Relaxed structures from a DFT study of SiH2I adsorbed on Si-terminated MnP-type RhSi(011) (axes b < a < c) precovered with 4.4 PF3 per nm²

They can include metastable forms and reference structures, such as a clean host or a free molecule. Learned potentials proposed many of the starting structures, and made any amorphous part.

A slab (F21H2IP7Rh48Si49), relaxed in rev-vdW-DF2 with the first 48 atoms held:
128
Lattice="13.2151 0 0 -5.5688 11.9845 0 0 0 25" pbc="T T F"
Si 12.645 1.027 6
Si 5.431 1.414 6
Si 7.949 4.023 6
Si 0.735 4.41 6
Si 3.253 7.019 6
Si 9.255 7.406 6
Si -1.443 10.016 6
Si 4.559 10.403 6
Rh 10.353 0.718 6.726
Rh 1.421 2.201 6.726
Rh 5.657 3.714 6.726
Rh 9.94 5.197 6.726
Rh 0.961 6.71 6.726
Rh 5.244 8.194 6.726
Rh -3.735 9.707 6.726
Rh 0.548 11.19 6.726
Rh 3.475 0.243 6.992
Rh 7.711 1.756 6.992
Rh -1.221 3.239 6.992
Rh 3.015 4.752 6.992
Rh 7.298 6.235 6.992
Rh -1.681 7.748 6.992
Rh 2.602 9.231 6.992
Rh 6.838 10.744 6.992
Si 3.701 2.543 7.718
Si 9.702 2.93 7.718
Si -0.995 5.539 7.718
Si 5.006 5.926 7.718
Si 7.524 8.535 7.718
Si 0.31 8.922 7.718
Si 2.828 11.531 7.718
Si -4.386 11.918 7.718
Si 0.161 2.173 8.795
Si 6.162 2.559 8.795
Si 8.68 5.169 8.795
Si 1.466 5.556 8.795
Si 3.984 8.165 8.795
Si -3.23 8.552 8.795
Si -0.712 11.161 8.795
Si 5.289 11.548 8.795
Rh 6.848 0.35 9.521
Rh 11.084 1.863 9.521
Rh 2.152 3.346 9.521
Rh 6.388 4.859 9.521
Rh -2.544 6.343 9.521
Rh 1.692 7.856 9.521
Rh 5.975 9.339 9.521
Rh -3.004 10.852 9.521
Rh 4.214 1.403 9.727
Rh 8.457 2.919 9.731
Rh -0.484 4.399 9.728
Rh 3.761 5.913 9.731
Rh 8.044 7.399 9.734
Rh -0.936 8.912 9.731
Rh 3.34 10.391 9.725
Rh 7.58 11.903 9.729
Si 9.163 0.683 10.513
Si 1.891 1.098 10.504
Si 4.47 3.672 10.499
Si 10.411 4.115 10.54
Si -0.253 6.677 10.488
Si 5.72 7.093 10.505
Si 8.283 9.668 10.508
Si 1.02 10.094 10.501
Si 5.592 0.458 11.619
Si 11.715 0.779 11.624
Si 0.881 3.43 11.603
Si 7.024 3.754 11.616
Si 2.315 6.747 11.606
Si 4.698 9.452 11.614
Si -2.379 9.742 11.619
Si 9.45 6.4 11.658
Rh 3.299 0.166 12.201
Rh 7.734 1.561 12.211
Rh -1.416 3.172 12.212
Rh 3.04 4.543 12.187
Rh 7.123 6.166 12.209
Rh -1.69 7.555 12.201
Rh 2.417 9.159 12.193
Rh 6.84 10.557 12.207
Rh 0.319 5.576 12.6
Rh 0.672 1.146 12.824
Rh 5.023 2.577 12.827
Rh 9.18 4.151 12.809
Rh 4.459 7.114 12.83
Rh 8.824 8.569 12.82
Rh -0.205 10.136 12.806
Rh 4.151 11.575 12.838
Si 9.966 1.94 13.006
Si 2.69 2.35 12.961
Si 5.263 4.918 12.961
Si 0.535 7.904 12.97
Si 6.481 8.333 12.959
Si -4.145 10.911 12.961
Si 1.823 11.333 12.985
Si -2.01 5.401 13.279
H 0.744 4.945 14.305
P 3.717 6.923 14.925
P 0.247 1.094 15.009
P 5.085 2.095 15.002
P 8.609 4.023 14.962
P 8.836 8.101 15.005
P -0.766 10.039 14.95
P 4.326 11.031 14.989
Si -0.67 4.927 15.083
F 2.311 7.485 15.389
F 8.046 2.658 15.539
H -0.858 3.517 15.461
F -1.386 8.702 15.524
F 5.956 0.937 15.639
F 7.536 4.986 15.61
F 3.539 5.478 15.557
F 3.345 9.959 15.614
F 5.659 10.475 15.638
F -1.783 11.032 15.636
F 12.026 1.232 15.667
F 3.719 1.734 15.724
F 9.653 6.92 15.668
F 7.441 7.791 15.701
F -4.881 11.783 15.809
F 1.012 2.126 15.93
F 9.591 0.19 16.034
F 5.477 3.253 15.999
F -3.955 9.242 16.004
F 0.408 10.168 15.997
F 9.729 4.2 16.064
F 4.598 7.527 16.083
I -0.221 6.088 17.209

A slab (F21H2IP7Rh48Si49), relaxed in rev-vdW-DF2 with the first 48 atoms held:
128
Lattice="13.2151 0 0 -5.5688 11.9845 0 0 0 25" pbc="T T F"
Si 12.645 1.027 6
Si 5.431 1.414 6
Si 7.949 4.023 6
Si 0.735 4.41 6
Si 3.253 7.019 6
Si 9.255 7.406 6
Si -1.443 10.016 6
Si 4.559 10.403 6
Rh 10.353 0.718 6.726
Rh 1.421 2.201 6.726
Rh 5.657 3.714 6.726
Rh 9.94 5.197 6.726
Rh 0.961 6.71 6.726
Rh 5.244 8.194 6.726
Rh -3.735 9.707 6.726
Rh 0.548 11.19 6.726
Rh 3.475 0.243 6.992
Rh 7.711 1.756 6.992
Rh -1.221 3.239 6.992
Rh 3.015 4.752 6.992
Rh 7.298 6.235 6.992
Rh -1.681 7.748 6.992
Rh 2.602 9.231 6.992
Rh 6.838 10.744 6.992
Si 3.701 2.543 7.718
Si 9.702 2.93 7.718
Si -0.995 5.539 7.718
Si 5.006 5.926 7.718
Si 7.524 8.535 7.718
Si 0.31 8.922 7.718
Si 2.828 11.531 7.718
Si -4.386 11.918 7.718
Si 0.161 2.173 8.795
Si 6.162 2.559 8.795
Si 8.68 5.169 8.795
Si 1.466 5.556 8.795
Si 3.984 8.165 8.795
Si -3.23 8.552 8.795
Si -0.712 11.161 8.795
Si 5.289 11.548 8.795
Rh 6.848 0.35 9.521
Rh 11.084 1.863 9.521
Rh 2.152 3.346 9.521
Rh 6.388 4.859 9.521
Rh -2.544 6.343 9.521
Rh 1.692 7.856 9.521
Rh 5.975 9.339 9.521
Rh -3.004 10.852 9.521
Rh 8.454 2.912 9.724
Rh -0.484 4.395 9.72
Rh 3.753 5.912 9.729
Rh 8.039 7.404 9.726
Rh 3.342 10.391 9.734
Rh 7.579 11.914 9.729
Rh 4.211 1.402 9.755
Rh -0.947 8.888 9.757
Si 8.271 9.718 10.426
Si 9.161 0.68 10.501
Si 4.446 3.685 10.503
Si 10.416 4.077 10.507
Si -0.225 6.659 10.53
Si 5.708 7.098 10.512
Si 1.005 10.091 10.538
Si 1.904 1.079 10.553
Si 5.582 0.46 11.639
Si 11.746 0.76 11.625
Si 0.91 3.478 11.615
Si 7.031 3.768 11.621
Si 9.402 6.365 11.558
Si 2.337 6.794 11.627
Si 4.742 9.445 11.636
Si -2.356 9.838 11.632
Rh 7.736 1.58 12.204
Rh -1.359 3.175 12.202
Rh 3.017 4.589 12.234
Rh 7.119 6.151 12.204
Rh 2.443 9.197 12.231
Rh 6.874 10.532 12.205
Rh 3.312 0.175 12.314
Rh -1.743 7.588 12.327
Rh 8.868 8.556 12.426
Rh 0.674 1.123 12.845
Rh 5.022 2.607 12.79
Rh 0.337 5.656 12.844
Rh 4.514 7.177 12.815
Rh 4.185 11.595 12.821
Rh 9.206 4.148 12.852
Si 5.246 4.95 12.938
Rh -0.178 10.197 12.946
Si 9.956 1.95 12.956
Si 2.688 2.357 12.982
Si -1.963 5.297 12.969
Si 0.561 7.991 12.978
Si 6.596 8.33 12.989
Si 1.859 11.363 12.984
Si -4.133 10.87 13.214
Si -2.939 7.673 14.428
H 9.142 6.755 14.704
P 0.127 1.485 14.959
P 5.237 2.309 14.983
P 4.239 7.181 15.035
P 4.455 11.228 14.992
P 8.78 4.239 15.052
P 0.576 5.454 15.062
P -0.336 10.334 15.179
F 11.931 2.031 15.442
H -1.994 7.402 15.545
F 1.043 2.585 15.637
F 5.873 10.89 15.603
F 6.219 1.279 15.66
F 7.742 5.221 15.73
I -3.972 9.769 15.696
F 8.365 2.925 15.827
F 5.71 3.572 15.801
F 1.916 4.995 15.757
F 0.442 6.84 15.819
F 2.946 7.655 15.802
F 5.311 8.046 15.829
F 3.636 10.14 15.78
F 1.058 10.691 15.85
F 9.671 0.456 15.942
F 3.943 2.037 15.856
F 4.479 5.853 15.86
F -1.202 11.448 15.888
F 10.02 4.593 15.971
F -0.453 4.683 15.978
F 0.304 0.446 16.144
F -0.671 9.173 16.198

A slab (F21H2IP7Rh48Si49), relaxed in rev-vdW-DF2 with the first 48 atoms held:
128
Lattice="13.2151 0 0 -5.5688 11.9845 0 0 0 25" pbc="T T F"
Si 12.645 1.027 6
Si 5.431 1.414 6
Si 7.949 4.023 6
Si 0.735 4.41 6
Si 3.253 7.019 6
Si 9.255 7.406 6
Si -1.443 10.016 6
Si 4.559 10.403 6
Rh 10.353 0.718 6.726
Rh 1.421 2.201 6.726
Rh 5.657 3.714 6.726
Rh 9.94 5.197 6.726
Rh 0.961 6.71 6.726
Rh 5.244 8.194 6.726
Rh -3.735 9.707 6.726
Rh 0.548 11.19 6.726
Rh 3.475 0.243 6.992
Rh 7.711 1.756 6.992
Rh -1.221 3.239 6.992
Rh 3.015 4.752 6.992
Rh 7.298 6.235 6.992
Rh -1.681 7.748 6.992
Rh 2.602 9.231 6.992
Rh 6.838 10.744 6.992
Si 3.701 2.543 7.718
Si 9.702 2.93 7.718
Si -0.995 5.539 7.718
Si 5.006 5.926 7.718
Si 7.524 8.535 7.718
Si 0.31 8.922 7.718
Si 2.828 11.531 7.718
Si -4.386 11.918 7.718
Si 0.161 2.173 8.795
Si 6.162 2.559 8.795
Si 8.68 5.169 8.795
Si 1.466 5.556 8.795
Si 3.984 8.165 8.795
Si -3.23 8.552 8.795
Si -0.712 11.161 8.795
Si 5.289 11.548 8.795
Rh 6.848 0.35 9.521
Rh 11.084 1.863 9.521
Rh 2.152 3.346 9.521
Rh 6.388 4.859 9.521
Rh -2.544 6.343 9.521
Rh 1.692 7.856 9.521
Rh 5.975 9.339 9.521
Rh -3.004 10.852 9.521
Rh 4.215 1.403 9.73
Rh 8.452 2.912 9.731
Rh -0.471 4.407 9.743
Rh 3.761 5.918 9.732
Rh 8.042 7.399 9.735
Rh -0.939 8.929 9.72
Rh 7.58 11.903 9.73
Rh 3.333 10.388 9.753
Si -0.256 6.72 10.42
Si 9.15 0.686 10.507
Si 1.897 1.083 10.504
Si 4.473 3.674 10.499
Si 5.719 7.094 10.5
Si 8.28 9.672 10.51
Si 1.023 10.076 10.54
Si 10.409 4.097 10.555
Si 5.595 0.459 11.627
Si 11.71 0.784 11.621
Si 0.881 3.35 11.592
Si 7.052 3.772 11.63
Si 9.432 6.418 11.649
Si 2.273 6.764 11.622
Si 4.683 9.436 11.615
Si -2.381 9.75 11.623
Rh -1.681 7.545 12.139
Rh 3.308 0.169 12.214
Rh 7.727 1.569 12.243
Rh 3.036 4.543 12.179
Rh 7.126 6.181 12.217
Rh 6.839 10.564 12.21
Rh -1.422 3.151 12.271
Rh 2.399 9.12 12.283
Rh 0.305 5.487 12.418
Rh 0.674 1.159 12.823
Rh 5.039 2.599 12.844
Rh 4.468 7.139 12.805
Rh 8.836 8.587 12.824
Rh -0.22 10.115 12.83
Rh 4.145 11.563 12.799
Rh 9.21 4.188 12.868
Si 5.257 4.936 12.942
Si 9.942 1.939 12.986
Si 2.724 2.341 12.956
Si 6.501 8.345 12.958
Si -4.156 10.93 12.994
Si 1.809 11.319 12.995
Si 0.482 7.857 13.144
Si -1.953 5.389 13.171
Si 0.055 5.695 14.747
H -1.596 5.855 14.817
H 0.327 7.338 14.811
P 3.85 7.022 14.932
P 4.435 11.053 14.941
P 0.258 1.503 14.982
P 8.734 4.082 15.047
P 8.908 8.193 15.013
P -0.769 10.248 14.983
P 5.094 2.297 15.055
F 3.013 5.766 15.421
F 5.235 9.787 15.474
F -2.202 10.682 15.508
F -0.981 2.299 15.565
F 2.952 8.114 15.644
F 1.376 2.396 15.678
F 7.323 4.436 15.665
F 7.933 7.139 15.683
F 10.73 0.137 15.847
F 4.03 1.371 15.775
F 8.963 2.708 15.809
F -2.994 7.784 15.792
F 0.105 11.265 15.82
F 6.367 1.841 15.863
F 4.765 3.599 15.895
F 8.498 9.418 15.926
F 3.154 10.889 15.859
F 0.283 0.324 16.033
F 9.611 4.956 16.034
F 4.987 6.944 16.021
F -0.58 9.041 15.993
I 0.253 5.283 17.194

A slab (F21H2IP7Rh48Si49), relaxed in rev-vdW-DF2 with the first 48 atoms held:
128
Lattice="13.2151 0 0 -5.5688 11.9845 0 0 0 25" pbc="T T F"
Si 12.645 1.027 6
Si 5.431 1.414 6
Si 7.949 4.023 6
Si 0.735 4.41 6
Si 3.253 7.019 6
Si 9.255 7.406 6
Si -1.443 10.016 6
Si 4.559 10.403 6
Rh 10.353 0.718 6.726
Rh 1.421 2.201 6.726
Rh 5.657 3.714 6.726
Rh 9.94 5.197 6.726
Rh 0.961 6.71 6.726
Rh 5.244 8.194 6.726
Rh -3.735 9.707 6.726
Rh 0.548 11.19 6.726
Rh 3.475 0.243 6.992
Rh 7.711 1.756 6.992
Rh -1.221 3.239 6.992
Rh 3.015 4.752 6.992
Rh 7.298 6.235 6.992
Rh -1.681 7.748 6.992
Rh 2.602 9.231 6.992
Rh 6.838 10.744 6.992
Si 3.701 2.543 7.718
Si 9.702 2.93 7.718
Si -0.995 5.539 7.718
Si 5.006 5.926 7.718
Si 7.524 8.535 7.718
Si 0.31 8.922 7.718
Si 2.828 11.531 7.718
Si -4.386 11.918 7.718
Si 0.161 2.173 8.795
Si 6.162 2.559 8.795
Si 8.68 5.169 8.795
Si 1.466 5.556 8.795
Si 3.984 8.165 8.795
Si -3.23 8.552 8.795
Si -0.712 11.161 8.795
Si 5.289 11.548 8.795
Rh 6.848 0.35 9.521
Rh 11.084 1.863 9.521
Rh 2.152 3.346 9.521
Rh 6.388 4.859 9.521
Rh -2.544 6.343 9.521
Rh 1.692 7.856 9.521
Rh 5.975 9.339 9.521
Rh -3.004 10.852 9.521
Rh 8.453 2.912 9.723
Rh -0.483 4.397 9.726
Rh 3.751 5.909 9.723
Rh 8.038 7.404 9.728
Rh 3.344 10.392 9.74
Rh 7.577 11.912 9.723
Rh 4.211 1.403 9.755
Rh -0.946 8.893 9.761
Si 8.271 9.717 10.424
Si 9.162 0.682 10.495
Si 4.449 3.686 10.497
Si 10.416 4.074 10.512
Si -0.225 6.664 10.516
Si 5.703 7.096 10.52
Si 1.012 10.088 10.536
Si 1.898 1.08 10.559
Si 5.577 0.457 11.632
Si 11.759 0.764 11.631
Si 0.909 3.462 11.616
Si 7.034 3.771 11.625
Si 9.398 6.36 11.559
Si 2.351 6.801 11.627
Si 4.742 9.433 11.639
Si -2.37 9.836 11.631
Rh 7.731 1.576 12.202
Rh -1.366 3.166 12.212
Rh 3.023 4.595 12.223
Rh 7.121 6.152 12.205
Rh 2.439 9.188 12.246
Rh 6.884 10.54 12.202
Rh 3.308 0.176 12.309
Rh -1.749 7.577 12.319
Rh 8.872 8.554 12.435
Rh 5.024 2.607 12.779
Rh 0.332 5.641 12.802
Rh 4.177 11.576 12.79
Rh 0.686 1.142 12.876
Si 9.955 1.938 12.942
Rh 9.205 4.14 12.861
Si 5.245 4.957 12.935
Rh 4.527 7.187 12.855
Rh -0.192 10.188 12.911
Si 2.698 2.362 12.993
Si -1.969 5.293 12.973
Si 0.556 7.98 12.961
Si 6.603 8.335 12.992
Si 1.851 11.357 12.979
Si -4.137 10.878 13.223
Si -2.965 7.668 14.419
H 9.145 6.725 14.729
P 0.261 1.397 15.038
P 5.313 2.358 14.968
P 0.698 5.405 14.989
P 4.516 11.259 14.966
P 8.876 4.175 15.085
P 4.354 7.162 15.09
P -0.391 10.339 15.137
H -1.99 7.439 15.519
F 5.645 10.311 15.542
F 6.305 1.337 15.646
F -0.664 2.566 15.569
F 1.676 4.352 15.642
F 10.458 0.62 15.721
F 5.836 3.667 15.692
F 1.318 6.71 15.656
I -4.013 9.772 15.716
F 8.492 2.842 15.849
F 5.745 7.393 15.824
F 0.976 10.722 15.826
F -1.268 11.455 15.832
F 1.534 1.719 15.917
F 4.082 2.141 15.928
F 10.182 4.476 15.926
F 7.916 5.156 15.867
F 3.951 5.862 15.898
F 3.521 8.208 15.925
F 12.939 0.268 16.009
F -0.488 5.258 16.019
F 3.398 10.838 15.983
F -0.695 9.157 16.149

A slab (F21H2IP7Rh48Si49), relaxed in rev-vdW-DF2 with the first 48 atoms held:
128
Lattice="13.2151 0 0 -5.5688 11.9845 0 0 0 25" pbc="T T F"
Si 12.645 1.027 6
Si 5.431 1.414 6
Si 7.949 4.023 6
Si 0.735 4.41 6
Si 3.253 7.019 6
Si 9.255 7.406 6
Si -1.443 10.016 6
Si 4.559 10.403 6
Rh 10.353 0.718 6.726
Rh 1.421 2.201 6.726
Rh 5.657 3.714 6.726
Rh 9.94 5.197 6.726
Rh 0.961 6.71 6.726
Rh 5.244 8.194 6.726
Rh -3.735 9.707 6.726
Rh 0.548 11.19 6.726
Rh 3.475 0.243 6.992
Rh 7.711 1.756 6.992
Rh -1.221 3.239 6.992
Rh 3.015 4.752 6.992
Rh 7.298 6.235 6.992
Rh -1.681 7.748 6.992
Rh 2.602 9.231 6.992
Rh 6.838 10.744 6.992
Si 3.701 2.543 7.718
Si 9.702 2.93 7.718
Si -0.995 5.539 7.718
Si 5.006 5.926 7.718
Si 7.524 8.535 7.718
Si 0.31 8.922 7.718
Si 2.828 11.531 7.718
Si -4.386 11.918 7.718
Si 0.161 2.173 8.795
Si 6.162 2.559 8.795
Si 8.68 5.169 8.795
Si 1.466 5.556 8.795
Si 3.984 8.165 8.795
Si -3.23 8.552 8.795
Si -0.712 11.161 8.795
Si 5.289 11.548 8.795
Rh 6.848 0.35 9.521
Rh 11.084 1.863 9.521
Rh 2.152 3.346 9.521
Rh 6.388 4.859 9.521
Rh -2.544 6.343 9.521
Rh 1.692 7.856 9.521
Rh 5.975 9.339 9.521
Rh -3.004 10.852 9.521
Rh 4.213 1.404 9.731
Rh 8.454 2.911 9.727
Rh 3.76 5.911 9.731
Rh 8.042 7.395 9.736
Rh -0.94 8.924 9.722
Rh 3.335 10.387 9.733
Rh 7.581 11.904 9.726
Rh -0.469 4.414 9.751
Si -0.26 6.712 10.43
Si 9.158 0.68 10.511
Si 1.892 1.095 10.509
Si 4.467 3.673 10.496
Si 5.719 7.09 10.508
Si 8.283 9.667 10.502
Si 1.02 10.09 10.514
Si 10.412 4.094 10.556
Si 5.585 0.454 11.615
Si 11.705 0.777 11.62
Si 0.879 3.377 11.62
Si 7.053 3.765 11.621
Si 2.318 6.75 11.609
Si 4.69 9.442 11.613
Si -2.381 9.741 11.62
Si 9.434 6.399 11.656
Rh 3.294 0.165 12.209
Rh 7.73 1.568 12.219
Rh 3.022 4.531 12.187
Rh 7.126 6.163 12.219
Rh -1.691 7.544 12.159
Rh 2.409 9.143 12.224
Rh 6.834 10.552 12.188
Rh -1.416 3.15 12.267
Rh 0.308 5.525 12.499
Rh 0.659 1.129 12.828
Rh 5.018 2.575 12.807
Rh 4.465 7.115 12.836
Rh 8.823 8.566 12.823
Rh -0.216 10.131 12.826
Rh 4.138 11.561 12.826
Rh 9.211 4.161 12.871
Si 5.259 4.913 12.929
Si 9.952 1.926 13.001
Si 2.688 2.337 13.007
Si 0.516 7.888 12.966
Si 6.484 8.335 12.951
Si -4.153 10.905 12.962
Si 1.807 11.331 12.978
Si -1.956 5.359 13.204
Si -0.023 5.699 14.832
H -1.702 5.644 14.857
P 0.068 1.087 14.965
P 5.162 2.188 14.992
P 3.807 6.887 14.953
P 8.812 8.162 15.021
P -0.834 10.152 14.959
P 4.286 10.958 14.965
P 8.758 4.028 15.052
H -0.08 7.131 15.291
F 3.54 5.422 15.507
F 2.472 7.538 15.515
F 5.339 9.911 15.508
F -1.82 11.241 15.548
F 12.114 1.97 15.56
F -1.549 8.899 15.609
F 7.284 11.702 15.633
F 6.017 1.032 15.652
F 8.242 2.664 15.676
F 7.431 7.765 15.695
F 3.023 10.317 15.676
F 3.826 1.949 15.808
F 7.764 5.007 15.789
F 9.7 7.095 15.78
F 5.669 3.384 15.89
F 10.093 0.115 16.029
F 1.185 1.443 16.017
F 9.979 4.198 16.044
F -4.123 9.403 15.96
F 0.304 10.283 16.041
F 4.76 7.343 16.118
I 0.518 4.599 16.974
